First-principles data

trigonal ordered NbTe0.5Se1.5 (P3m1)
functional: HSE06+D3(BJ)
average DOS within approximately ±0.2 eV of the Fermi level: 0.673 states/eV per atom

orthorhombic AgBiSCl2 (Cmcm)
functional: r²SCAN
Voigt–Reuss–Hill shear modulus: 17.09 GPa
E_Hill: 45.27 GPa
polycrystalline Poisson's ratio ν (Hill average): 0.325
longitudinal sound velocity vl (polycrystalline): 3.385 km s⁻¹
transverse acoustic velocity vT in polycrystalline form: 1.725 km s⁻¹

paramontroseite VO2
functional: HSE12s
net magnetization: 0.33 Bohr magnetons per atom

tetragonal silver zinc indium oxide AgZn2InO4 (I-42m), uniaxial [110] strain of -3%
functional: DFT-LDA
lowest Γ-point phonon frequency excluding acoustic modes (imaginary reported as negative): 26.80 cm^-1

trigonal magnesium zinc phosphide MgZn2P2 (P-3m1)
functional: GW (G₀W₀@HSE06)
theoretical band gap: 1.44 eV

tetragonal La-Rh-Ga compound LaRhGa5 (P4/mmm)
functional: PET-OMAD-S (machine-learned potential)
bulk modulus B0: 86 GPa

trigonal Mg2Zn4S3Te3 (P3m1), with the lattice vectors of Cd2Zn4S3Te3
functional: HSE
theoretical band gap: 1.34 eV

tetragonal copper oxide CuO (P4_2/mmc), uniaxial [001] strain of +2.4%
functional: HSE
theoretical band gap: 0.00 eV

tetragonal Ti-Ir-Ag compound TiIrAg2 (P4/mmm)
functional: DFT-LDA
average DOS within approximately ±0.2 eV of the Fermi level: 1.109 states/eV per atom
Fermi velocity averaged over the Fermi surface: 2.123 10⁵ m/s
largest local magnetic moment (spin contribution): 0.064 μB
spin polarization near EF: 16.41 %

tetragonal In-Zn-Ga compound InZnGa6 (P4/mmm)
functional: r2SCAN+D3(BJ)
remark: doubtful: it includes the strain energy of another functional's geometry
E_f: 0.13 eV per atom

monoclinic tantalum tungsten zirconium carbide TaWZr2C4 (P2/m), with the lattice vectors of TaWV2C4
functional: GGA-PBEsol
mean NN distance: 2.111 Å
mean Zr-site bond distance (CN = 6): 2.170 Å

scheelite CaWO4, [001] axis strained by +2%, remaining dimensions unchanged
functional: r²SCAN
strain-induced change in total energy: 2.071 meV/atom
uniaxial normal stress (compression negative): 2.490 GPa